Simulation summary

formula  symmetry  system  method  remark  calculated band-gap energy [eV]
Pd₃AsSe(001) surface  C2/m  d_slab = 6.4 Å  r2SCAN  -  0.00
YPt₂In  -  slab model of the (010) surface, thickness: approx. 9 Å, indexing: ordered cell, substitution: Ga for outermost In  HSE06  -  0.00
RuIn₃  -  slab model of the (100) surface, ≈10 Å thick, In → Tl substitution at the outermost In sites  r2SCAN  -  0.00
Pd₃In₂As(100) surface  Cmc2₁  d_slab = 17.4 Å  BEEF-vdW  -  0.00
Cu₂CrSe₄  I4̄2m  -  HISS  -  1.18
ordered Mg₀.₂₅Zn₀.₇₅O  -  slab model of the (100) surface, ≈11 Å thick, Zn → Sn substitution at the outermost Zn sites  WC  -  1.44
Sb6SeTe8  C2/m  sheet, 1 layer  HSE06+D3  -  0.99
Zr₆N₆TeS₂  P3̄1m  -  LDA  -  0.26
YbPb  P4/mmm  (110) surface, 5.0 Å film  HSE06  -  0.00
ordered Ge₀.₄Si₀.₆C  Imm2  -  rVV10  -  0.00
Na₂Tl₃Br₅  -  slab model of the (100) surface, thickness t ≈ 13 Å (ordered-cell indices)  PBEsol  -  2.56
ordered PbS₀.₂₅Te₀.₅Se₀.₂₅  C2/m  -  HSE06  -  0.98
MnAuAg(100) surface  I4mm  d_slab = 6.6 Å  HSE06  -  0.00
CaSn₄Se₆  Cmm2  -  HSE06  -  0.00
Cs2ClF  P4/mmm  -  HSE06  -  6.41
SrHN  Pnma  (110) surface, 10.4 Å film  HSEsol  -  2.32
Pt₂Co₃Cu₃  C222  -  HSE06  doubtful: the cell isn't fully relaxed  0.00
Mg₂RuH₆(111) surface  Fm3̄m  d_slab = 15.2 Å  HSE12  -  4.95
FePt4Pd4  I4/mmm  (110) surface, 5.8 Å film  HSE06  -  0.00
ordered CrTa₀.₅Nb₀.₅C₂(112̄0) surface  R3̄m  d_slab = 6.1 Å  r2SCAN  -  0.00
Cu2ZrS3  C2/m  -  HSE06  -  1.42
NaZnCdInS₄  Cm  -  PBEsol+SOC  -  1.19
Ca₂MgMoO₆  Fm3̄m  -  WC  -  2.04
Ti2Rh2AsP  P-4m2  -  DD-RSH-CAM  -  1.55